| crystal | symmetry | functional | result | observed |
|---|---|---|---|---|
| SnAu | Fddd | DFT-r2SCAN | interband ε2 at 0.5 eV 110; interband ε2 at 0.75 eV 57; interband ε2 at 1 eV 39; interband ε2 at 1.25 eV 29; interband ε2 at 1.5 eV 23; interband ε2 at 2 eV 20 | - |
| TiSiS | P4/nmm | DFT-r2SCAN | real permittivity ε′ at 633 nm 11; ε″(633 nm) 21 | - |
| RuPS | P2₁ | DFT-r2SCAN | cell volume per atom 15.1 Å3/atom | - |
| BiIn₂Ba | Cmcm | r2SCAN+rVV10 | Fermi-level DOS including spin-orbit effects 0.40 per eV per atom | - |
| HfNF | Pmmn | r2SCAN+rVV10 | electron density-of-states effective mass 1.8 m_0; electron effective density of states (Nc) at 300 K 5.9e+19 cm^-3; gap to the next-higher conduction band 0.27 eV; hole effective mass 0.60 m_0; density-of-states mass md* for holes 1.9 m_0; effective DOS Nv (T = 300 K) 6.7e+19 cm^-3 | - |
| Zr2Rh5Ge | Pbam | DFT-r2SCAN | C11 338 GPa; C12 133 GPa; C13 166 GPa; C22 340 GPa; C23 177 GPa; C33 319 GPa | - |
| ZnVO₅As | Pnma | DFT-r2SCAN | NN As–O separation 1.66 Å; NN Zn–O separation 1.86 Å; NN V–O separation 1.92 Å | - |
| AlPt₈La₃ | R3m | DFT-r2SCAN | formation energy from the elements -1.03 eV atom⁻¹ | - |
| Cs2CuHgBr6 | I4/mmm | r2SCAN+rVV10 | electron effective mass 2.60 m_0 | - |
| Ni₉MnCr₂ | P4/mmm | DFT-r2SCAN | μ0M 1.11 T; degree of spin polarisation at the Fermi energy 28 % | - |
| ZnFe₄ | I4/m | DFT-r2SCAN | interband ε2 at 3 eV 13; interband ε2 at 5 eV 5.3 | - |
| C14H13AgBF4N5 | P-1 | r2SCAN+rVV10 shifted to the HSE06 gap | long-wavelength refractive index 1.80; high-frequency relative permittivity 3.23; refractive index n (λ = 589 nm) 1.88; static electronic birefringence 0.552; birefringence Δn at 589 nm 0.683; Abbe value 12 | - |
| GaIn₂Mg₈ | C2/m | DFT-r2SCAN | average Bader volume of Mg 12.0 Å3; average Bader volume of In 46.5 Å3; average Bader volume of Ga 50.6 Å3 | - |
| Al₂CuTe₃I | Cm | DFT-HSE06 | computed band gap 2.04 eV | - |
| In₄Au₃Sr₈N₅ | Immm | DFT-r2SCAN | formation energy from the elements -0.64 eV atom⁻¹ | - |
| BaSr2S3 | Immm | r2SCAN + SOC | SO split-off energy 0.12 eV; spin splitting ΔEVB 0.00 meV; VB spin-splitting coefficient α 0.00 eV Å; CB spin splitting 0.00 meV; k-linear conduction-band spin-splitting coefficient 0.00 eV Å | - |
| PtNi₃Ca₂As₄ | P4̄m2 | DFT-r2SCAN | Ca-site Vzz -0.12 ×10²¹ V/m²; asymmetry parameter of the electric field gradient at Ca 0.78; magnitude of the Ca quadrupole coupling constant 0.121 MHz; highest Ca NQR frequency 0.024 MHz | - |
| K₂CdSe₂O₆ | R3̄m | DFT-r2SCAN | bulk elastic modulus 51 GPa | - |
| AcLa₂K₃S₆ | C2/m | r2SCAN+rVV10 | energy separation ΔE to the next valence band 0.00 eV | - |
| CuLiF₂ | R3̄m | DFT-r2SCAN | electron effective mass 1.60 m_0 | - |
| K4ZrO4 | P-1 | DFT-r2SCAN | electron density-of-states effective mass 0.56 m_0; electron effective density of states (Nc) at 300 K 1e+19 cm^-3; gap to the next-higher conduction band 1.16 eV; hole effective mass 14 m_0; density-of-states mass md* for holes 9.7 m_0; effective DOS Nv (T = 300 K) 7.6e+20 cm^-3 | - |
| Sn₂RbCs₂F₇ | C2/m | DFT-r2SCAN | ΔE_hull 66 meV per atom; E_coh per atom 3.91 eV atom⁻¹; mass density 4.28 g cm⁻³; formation energy per atom including spin-orbit coupling -2.670 eV atom⁻¹ | - |
| GaS | P-6m2 | r2SCAN+rVV10 | formation energy from the elements -0.77 eV atom⁻¹ | GaS (P63/mmc): formation enthalpy -46.4 kcal/mol, or -1.01 eV/atom (298 K, combustion calorimetry) |
| Au₆CaBa₁₂ | Im3̄ | DFT-r2SCAN | cell volume per atom 45.9 Å3/atom | - |